Relaxed structures from a DFT study of these cases:
- P in place of one Ru atom in the top plane of the Ru(10-11) surface
- P in place of one Ru atom 0.3 Å below the Ru(10-11) surface
- P in place of one Ru atom 2.3 Å below the Ru(10-11) surface
- P in place of one Ru atom 4.4 Å below the Ru(10-11) surface

They can include metastable forms, forms that only their symmetry keeps from distorting, and reference structures, such as a clean host or a free molecule. Many lattices were held, and may come from another functional. Learned potentials proposed many of the starting structures, and made any amorphous part.

A slab (1 P and 59 Ru atoms), relaxed in rev-vdW-DF2 with the first 20 atoms held:
60
Lattice="8.3445 0 0 -2.6488 7.9129 0 0 0 24.1" pbc="T T F"
Ru 7.756 1.501 5.5
Ru 5.557 3.083 5.5
Ru 3.358 4.666 5.5
Ru 1.16 6.248 5.5
Ru -1.039 7.831 5.5
Ru 4.023 0.952 5.843
Ru 1.825 2.535 5.843
Ru -0.374 4.117 5.843
Ru 5.772 5.7 5.843
Ru 3.573 7.283 5.843
Ru 5.997 1.376 7.556
Ru 3.798 2.958 7.556
Ru 1.6 4.541 7.556
Ru -0.599 6.123 7.556
Ru 5.547 7.706 7.556
Ru 2.264 0.827 7.899
Ru 0.066 2.41 7.899
Ru 6.212 3.992 7.899
Ru 4.013 5.575 7.899
Ru 1.814 7.158 7.899
Ru 4.239 1.25 9.62
Ru 2.038 2.831 9.62
Ru -0.161 4.417 9.62
Ru 5.987 5.993 9.616
Ru 3.783 7.58 9.616
Ru 0.502 0.698 9.965
Ru 6.651 2.283 9.962
Ru 4.451 3.867 9.959
Ru 2.254 5.448 9.959
Ru 0.054 7.031 9.962
Ru 2.481 1.119 11.664
Ru 0.274 2.707 11.664
Ru 6.429 4.29 11.67
Ru 4.224 5.868 11.673
Ru 2.028 7.458 11.67
Ru 7.086 0.573 12.006
Ru 4.891 2.164 12.025
Ru 2.694 3.742 12.023
Ru 0.5 5.325 12.025
Ru -1.705 6.901 12.006
Ru 0.712 0.989 13.715
Ru 6.864 2.572 13.753
Ru 4.66 4.165 13.766
Ru 2.471 5.741 13.766
Ru 0.26 7.325 13.753
Ru 3.162 2.021 14.046
Ru 0.913 3.639 14.046
Ru 5.328 0.443 14.106
Ru -1.271 5.193 14.106
Ru 4.88 6.779 14.088
Ru 7.326 0.911 15.747
Ru -1.461 7.237 15.748
Ru 5.149 2.491 15.761
Ru 2.901 4.029 15.781
Ru 0.728 5.672 15.761
P 1.382 1.92 15.909
Ru 5.323 5.063 16.026
Ru 3.111 6.654 16.026
Ru 3.572 0.355 16.052
Ru -0.796 3.499 16.052

A slab (1 P and 59 Ru atoms), relaxed in rev-vdW-DF2 with the first 20 atoms held:
60
Lattice="8.3445 0 0 -2.6488 7.9129 0 0 0 24.1" pbc="T T F"
Ru 7.756 1.501 5.5
Ru 5.557 3.083 5.5
Ru 3.358 4.666 5.5
Ru 1.16 6.248 5.5
Ru -1.039 7.831 5.5
Ru 4.023 0.952 5.843
Ru 1.825 2.535 5.843
Ru -0.374 4.117 5.843
Ru 5.772 5.7 5.843
Ru 3.573 7.283 5.843
Ru 5.997 1.376 7.556
Ru 3.798 2.958 7.556
Ru 1.6 4.541 7.556
Ru -0.599 6.123 7.556
Ru 5.547 7.706 7.556
Ru 2.264 0.827 7.899
Ru 0.066 2.41 7.899
Ru 6.212 3.992 7.899
Ru 4.013 5.575 7.899
Ru 1.814 7.158 7.899
Ru 4.238 1.248 9.621
Ru 2.04 2.834 9.624
Ru -0.162 4.415 9.621
Ru 5.988 5.996 9.615
Ru 3.785 7.581 9.615
Ru 0.509 0.707 9.961
Ru 6.652 2.285 9.96
Ru 4.453 3.865 9.957
Ru 2.252 5.449 9.957
Ru 0.055 7.033 9.96
Ru 2.479 1.122 11.667
Ru 0.277 2.707 11.667
Ru 6.42 4.285 11.673
Ru 4.228 5.873 11.667
Ru 2.026 7.448 11.673
Ru 7.094 0.58 12.015
Ru 4.892 2.155 12.014
Ru 2.691 3.737 12.006
Ru 0.491 5.323 12.014
Ru -1.702 6.911 12.015
Ru 4.657 4.17 13.723
Ru 2.477 5.74 13.723
Ru 0.719 0.999 13.767
Ru 6.842 2.573 13.767
Ru 0.268 7.304 13.767
Ru 5.332 0.433 14.092
Ru 3.116 2.009 14.069
Ru 0.916 3.592 14.069
Ru -1.281 5.193 14.092
Ru 4.884 6.785 14.066
P 2.971 4.125 15.63
Ru 7.318 0.921 15.763
Ru 5.119 2.474 15.771
Ru 0.721 5.639 15.771
Ru -1.449 7.231 15.763
Ru 3.585 0.297 16.035
Ru 1.382 1.919 16.042
Ru -0.856 3.493 16.035
Ru 5.295 5.107 16.041
Ru 3.161 6.64 16.04

A slab (1 P and 59 Ru atoms), relaxed in rev-vdW-DF2 with the first 20 atoms held:
60
Lattice="8.3445 0 0 -2.6488 7.9129 0 0 0 24.1" pbc="T T F"
Ru 7.756 1.501 5.5
Ru 5.557 3.083 5.5
Ru 3.358 4.666 5.5
Ru 1.16 6.248 5.5
Ru -1.039 7.831 5.5
Ru 4.023 0.952 5.843
Ru 1.825 2.535 5.843
Ru -0.374 4.117 5.843
Ru 5.772 5.7 5.843
Ru 3.573 7.283 5.843
Ru 5.997 1.376 7.556
Ru 3.798 2.958 7.556
Ru 1.6 4.541 7.556
Ru -0.599 6.123 7.556
Ru 5.547 7.706 7.556
Ru 2.264 0.827 7.899
Ru 0.066 2.41 7.899
Ru 6.212 3.992 7.899
Ru 4.013 5.575 7.899
Ru 1.814 7.158 7.899
Ru 4.239 1.251 9.617
Ru 2.042 2.837 9.626
Ru -0.16 4.416 9.624
Ru 5.989 5.995 9.609
Ru 3.783 7.581 9.61
Ru 0.507 0.712 9.963
Ru 6.653 2.289 9.962
Ru 4.452 3.861 9.957
Ru 2.249 5.444 9.953
Ru 0.059 7.033 9.961
Ru 2.476 1.13 11.665
Ru 0.285 2.716 11.679
Ru 6.41 4.28 11.683
Ru 4.226 5.874 11.652
Ru 2.028 7.433 11.68
Ru 7.096 0.587 12.009
Ru 4.894 2.146 12.02
Ru 2.693 3.746 12.021
Ru 0.483 5.324 12.031
Ru -1.706 6.907 12
Ru 0.72 0.985 13.738
Ru 4.639 4.167 13.73
Ru 2.489 5.752 13.728
Ru 0.252 7.348 13.733
Ru 6.866 2.574 13.758
Ru 4.879 6.772 14.04
Ru 5.319 0.445 14.07
Ru 3.114 2.033 14.071
Ru 0.955 3.591 14.119
Ru -1.255 5.18 14.084
Ru 7.286 0.868 15.74
Ru 5.131 2.498 15.731
Ru -1.508 7.149 15.736
Ru 0.735 5.75 15.757
Ru 3.553 0.36 16.023
Ru 1.381 1.806 16.043
Ru 5.205 5.084 16.008
Ru 3.232 6.58 16.04
Ru -0.839 3.49 16.068
P 1.475 3.928 16.804

A slab (1 P and 59 Ru atoms), relaxed in rev-vdW-DF2 with the first 20 atoms held:
60
Lattice="8.3445 0 0 -2.6488 7.9129 0 0 0 24.1" pbc="T T F"
Ru 7.756 1.501 5.5
Ru 5.557 3.083 5.5
Ru 3.358 4.666 5.5
Ru 1.16 6.248 5.5
Ru -1.039 7.831 5.5
Ru 4.023 0.952 5.843
Ru 1.825 2.535 5.843
Ru -0.374 4.117 5.843
Ru 5.772 5.7 5.843
Ru 3.573 7.283 5.843
Ru 5.997 1.376 7.556
Ru 3.798 2.958 7.556
Ru 1.6 4.541 7.556
Ru -0.599 6.123 7.556
Ru 5.547 7.706 7.556
Ru 2.264 0.827 7.899
Ru 0.066 2.41 7.899
Ru 6.212 3.992 7.899
Ru 4.013 5.575 7.899
Ru 1.814 7.158 7.899
Ru 4.235 1.25 9.62
Ru 2.044 2.84 9.625
Ru -0.159 4.413 9.62
Ru 5.981 5.995 9.613
Ru 3.787 7.575 9.613
Ru 0.505 0.701 9.961
Ru 6.655 2.282 9.958
Ru 4.456 3.869 9.962
Ru 2.255 5.454 9.962
Ru 0.051 7.035 9.958
Ru 2.486 1.133 11.668
Ru 0.286 2.717 11.668
Ru 6.424 4.279 11.674
Ru 4.235 5.883 11.685
Ru 2.019 7.449 11.673
Ru 7.083 0.578 12.02
Ru 4.9 2.162 12.004
Ru 2.703 3.754 12.018
Ru 0.495 5.332 12.004
Ru -1.699 6.9 12.02
P 0.699 0.971 13.427
Ru 6.836 2.57 13.777
Ru 4.676 4.163 13.757
Ru 2.464 5.755 13.757
Ru 0.268 7.298 13.777
Ru 5.313 0.438 14.095
Ru 3.194 2.033 14.056
Ru 0.915 3.674 14.056
Ru -1.271 5.177 14.096
Ru 4.894 6.798 14.116
Ru 1.192 1.655 15.609
Ru 2.857 3.968 15.731
Ru 7.154 0.856 15.842
Ru 5.112 2.482 15.762
Ru 0.732 5.635 15.762
Ru -1.457 7.055 15.842
Ru 3.526 0.347 16.034
Ru -0.789 3.452 16.034
Ru 5.272 5.044 16.059
Ru 3.11 6.6 16.058

A slab (1 P and 59 Ru atoms), relaxed in rev-vdW-DF2 with the first 20 atoms held:
60
Lattice="8.3445 0 0 -2.6488 7.9129 0 0 0 24.1" pbc="T T F"
Ru 7.756 1.501 5.5
Ru 5.557 3.083 5.5
Ru 3.358 4.666 5.5
Ru 1.16 6.248 5.5
Ru -1.039 7.831 5.5
Ru 4.023 0.952 5.843
Ru 1.825 2.535 5.843
Ru -0.374 4.117 5.843
Ru 5.772 5.7 5.843
Ru 3.573 7.283 5.843
Ru 5.997 1.376 7.556
Ru 3.798 2.958 7.556
Ru 1.6 4.541 7.556
Ru -0.599 6.123 7.556
Ru 5.547 7.706 7.556
Ru 2.264 0.827 7.899
Ru 0.066 2.41 7.899
Ru 6.212 3.992 7.899
Ru 4.013 5.575 7.899
Ru 1.814 7.158 7.899
Ru 4.237 1.252 9.617
Ru 2.041 2.841 9.599
Ru -0.153 4.42 9.598
Ru 5.989 5.998 9.617
Ru 3.796 7.59 9.629
Ru 0.501 0.705 9.972
Ru 6.656 2.28 9.971
Ru 4.453 3.874 9.957
Ru 2.262 5.459 9.958
Ru 0.063 7.036 9.957
P 0.316 2.751 11.564
Ru 2.493 1.101 11.679
Ru 6.4 4.295 11.678
Ru 4.235 5.861 11.663
Ru 2.016 7.457 11.663
Ru 7.102 0.589 12.007
Ru 4.892 2.155 12.014
Ru 2.687 3.733 12.013
Ru 0.49 5.312 12.013
Ru -1.705 6.904 12.014
Ru 2.453 5.722 13.74
Ru 0.721 0.973 13.771
Ru 6.846 2.573 13.769
Ru 4.66 4.155 13.761
Ru 0.267 7.318 13.759
Ru 0.924 3.597 14.048
Ru 5.322 0.426 14.077
Ru 3.119 2.011 14.079
Ru -1.279 5.177 14.078
Ru 4.865 6.761 14.079
Ru 7.309 0.877 15.736
Ru 5.135 2.473 15.716
Ru 2.913 4.05 15.738
Ru 0.72 5.628 15.737
Ru -1.478 7.235 15.718
Ru 3.572 0.314 16.029
Ru 1.367 1.902 16.038
Ru -0.826 3.481 16.036
Ru 5.315 5.065 16.031
Ru 3.107 6.633 16.027
